DFT results

formula & symmetry & functional & magnetic moment [μB/atom] \\
\hline
Cu2WTe4 & I-42m & rev-vdW-DF2 & 0.0 \\
RbSeS & No. 15 & r²SCAN+rVV10 & 0.0 \\